Simulation summary

Calculations on an O atom (bonded to 1 In, 1 Ga and 1 Zn; 2.62 Å from the defect) at interstitial H (charge +1; as a hydroxyl; nearest metals In at 2.5 Å, Zn at 2.5 Å, Zn at 2.5 Å, Ga at 2.9 Å and In at 3.2 Å) in amorphous mixed oxide of indium, gallium and zinc in the atomic proportions 1:1:2 with LAK on r2SCAN geometries (remark: such values missed their lab check; a learned potential made the glass) yield a ¹⁷O quadrupole coupling constant (C_Q) of 5.42 MHz.
With LAK on r2SCAN geometries, we obtain for an O atom (bonded to 3 Zn; 1.65 Å from the defect) at interstitial H (charge +1; as a hydroxyl; nearest metals Zn at 2.4 Å, Ga at 2.5 Å, Zn at 2.6 Å, Zn at 2.8 Å and Zn at 2.9 Å) in amorphous mixed oxide of indium, gallium and zinc in the atomic proportions 1:3:6 (remark: such values missed their lab check; a learned potential made the glass) a ¹⁷O quadrupole coupling constant (C_Q) of 2.48 MHz.
With LAK on r2SCAN geometries, we obtain for an O atom (bonded to 2 In and 1 Ga at 1.82 to 2.15 Å) in low-density amorphous structure of InGaZnO4 at 5.24 grams per cubic centimetre (non-defective cell, melt-quench realization 5) (remark: such values missed their lab check; a learned potential made the glass) a ¹⁷O quadrupole coupling constant (C_Q) of 3.69 MHz.
With LAK on r2SCAN geometries, we obtain for an O atom (bonded to 4 Zn; 3.73 Å from the defect) at an O vacancy (charge +2; the missing O was bonded to 4 Zn; nearest metals Zn at 1.7 Å, Zn at 2.1 Å, Zn at 2.9 Å, Zn at 2.9 Å and Zn at 3.0 Å) in amorphous In-Zn oxide (In:Zn = 1:5) (remark: such values missed their lab check; a learned potential made the glass) a ¹⁷O quadrupole coupling constant (C_Q) of -1.67 MHz.
With LAK on r2SCAN geometries, we obtain for an O atom (neighbours Ga at 1.82 Å (which has 4 O), Ga at 1.87 Å (5 O), Ga at 2.10 Å (5 O); 2.42 Å from the defect) at an O vacancy holding one H (charge -1; as H on metal; the missing O was bonded to 4 Ga; nearest metals Ga at 1.7 Å, Ga at 2.0 Å, Ga at 2.2 Å, Ga at 2.2 Å and Ga at 3.3 Å) in amorphous In-Ga oxide (In:Ga = 1:2) (remark: such values missed their lab check; a learned potential made the glass; it may ionize in a larger cell; metals trap two of the electrons, and in HSE06 such forms are almost never as stable as charge +1) a ¹⁷O quadrupole coupling constant (C_Q) of 5.85 MHz and a quadrupole asymmetry parameter η of 0.23.
With LAK on r2SCAN geometries, we obtain for an O atom (bonded to 2 Ga and 1 Zn; 2.01 Å from the defect) at interstitial H (charge +1; as a hydroxyl; nearest metals Zn at 2.5 Å, Zn at 2.7 Å, Zn at 2.8 Å, Ga at 2.8 Å and Ga at 3.1 Å) in amorphous ternary oxide containing gallium and zinc in a mole ratio of 1 to 2 (remark: such values missed their lab check; a learned potential made the glass; includes a lasting rearrangement of the glass) a ¹⁷O quadrupole coupling constant (C_Q) of 3.70 MHz.
With r2SCAN with semicore states, we obtain for an O atom (bonded to 2 In and 2 Zn at 2.00 to 2.44 Å) in amorphous mixed oxide of indium, gallium and zinc in the atomic proportions 2:1:1 (non-defective cell, melt-quench realization 6) (remark: such values missed their lab check; a learned potential made the glass) a ¹⁷O quadrupole coupling constant (C_Q) of 3.32 MHz.
Calculations on an O atom (bonded to 2 Ga and 1 Zn; 3.29 Å from the defect) at interstitial H (charge -1; as a hydroxyl; nearest metals Zn at 2.6 Å, Ga at 2.6 Å, In at 2.8 Å, Ga at 2.9 Å and Zn at 3.3 Å) in amorphous mixed oxide of indium, gallium and zinc in the atomic proportions 3:2:1 with HSE06 on r2SCAN geometries (remark: such values missed their lab check; a learned potential made the glass; metals trap two of the electrons, and in HSE06 such forms are almost never as stable as charge +1; includes a lasting rearrangement of the glass) yield a ¹⁷O quadrupole coupling constant (C_Q) of -4.45 MHz.
With HSE06 on r2SCAN geometries, we obtain for an O atom (bonded to 1 In and 3 Zn; 2.67 Å from the defect) at interstitial H (charge -1; as H on metal; nearest metals Zn at 1.6 Å, Zn at 1.9 Å, In at 2.9 Å, Zn at 3.0 Å and Zn at 3.0 Å) in amorphous ternary oxide containing indium and zinc in a mole ratio of 1 to 3 (remark: such values missed their lab check; a learned potential made the glass; usually not the lowest form at this charge) a ¹⁷O quadrupole coupling constant (C_Q) of -2.83 MHz.
With LAK on r2SCAN geometries, we obtain for an O atom (bonded to 4 In; 3.94 Å from the defect) at an O vacancy (charge +2; the missing O was bonded to 4 In; nearest metals In at 2.1 Å, In at 2.2 Å, In at 2.9 Å, In at 3.0 Å and In at 3.9 Å) in am-In2O3 (remark: such values missed their lab check; a learned potential made the glass) a ¹⁷O quadrupole coupling constant (C_Q) of -1.85 MHz.
With HSE06 on r2SCAN geometries, we obtain for an O atom (bonded to 1 In, 1 Ga and 1 Zn at 1.84 to 2.07 Å) (the higher in coupling of 2 such) in amorphous mixed oxide of indium, gallium and zinc in the atomic proportions 1:4:1 (non-defective cell, melt-quench realization 1) (remark: such values missed their lab check; a learned potential made the glass; the sign means little, as η is near 1) a ¹⁷O quadrupole coupling constant (C_Q) of 4.97 MHz.
Calculations on an O atom (bonded to 3 In and 1 Zn; 2.80 Å from the defect) at interstitial H (charge -1; as a hydroxyl; nearest metals In at 2.5 Å, In at 2.6 Å, In at 2.6 Å, In at 2.7 Å and Zn at 3.4 Å) in amorphous mixed oxide of indium, gallium and zinc in the atomic proportions 5:1:3 with LAK on r2SCAN geometries (remark: such values missed their lab check; a learned potential made the glass; it may ionize in a larger cell; metals trap two of the electrons, and in HSE06 such forms are almost never as stable as charge +1; includes a lasting rearrangement of the glass) yield a ¹⁷O quadrupole coupling constant (C_Q) of -2.21 MHz.